Q: What does r2SCAN+rVV10 give for the (01-15) surface of TlBS2 in R-3m?
A: The surface energy γ is 0.31 J m⁻².

Task: estimate the DFT-r2SCAN result for CuPt-ordered GaAlAs<sub>2</sub>.
Answer: cell volume per atom 22.8 A^3/atom

Q: What does r2SCAN, from the Fermi surface give for Ni<sub>2</sub>BeSi in Fm-3m?
A: The direction-averaged plasma frequency is 7.58 eV.

Q: What does DFT-r2SCAN give for a CaTiO<sub>3</sub>(10-14) slab in R-3c?
A: The ionization potential is 6.73 eV.

Task: estimate the r2SCAN+rVV10 result for elpasolite Cs<sub>2</sub>AgBiCl<sub>6</sub>.
Answer: conduction-band density of states effective mass 0.98 mₑ, hole density-of-states effective mass 1.18 mₑ, minimum energy separation to the next conduction band for states near the CBM 1.74 eV, smallest principal value of the conduction-band effective mass tensor 0.39 mₑ, heaviest principal electron mass 0.39 mₑ and splitting between the spin-up and spin-down conduction band minima 0.00 eV

Task: estimate the DFT-r2SCAN result for PdSO<sub>4</sub> in C2/c.
Answer: magnetic moment per atom 0.00 μ_B/atom

Task: estimate the DFT-r2SCAN result for BaAg2F4 in Pnma.
Answer: mass density 6.31 g/cm3, formation energy with respect to competing phases 72 meV atom⁻¹ and cohesive energy of the solid 4.00 eV atom⁻¹

Q: What does perturbation theory (r2SCAN) give for Na<sub>2</sub>AuP in Cmcm?
A: The clamped-ion permittivity ε<sub>∞</sub> used for AMSET transport calculations is 11.3.

Q: What does r2SCAN+rVV10 give for Bi<sub>2</sub>OSe<sub>2</sub> in C2/m?
A: The magnetic moment per atom is 0.00 μ_B/atom.

Task: estimate the PBE0 result for RaCaDy4O8 in Pmc21.
Answer: optical dielectric constant 3.79, lowest Γ-point optical vibrational wavenumber 39 cm⁻¹ and highest Γ-point phonon frequency including LO–TO splitting 652 cm⁻¹

Q: What does DFT-r2SCAN give for SrGa<sub>5</sub> in P6/mmm?
A: The magnetic moment per atom is 0.00 μ_B/atom.

Q: What does DFT-r2SCAN give for Ti<sub>2</sub>Co in Fd-3m?
A: The mass density is 5.86 g/cm3, the formation energy with respect to competing phases is 65 meV atom⁻¹, the cohesive energy of the solid is 4.91 eV atom⁻¹ and the density of states at the Fermi energy is 0.93 per eV per atom.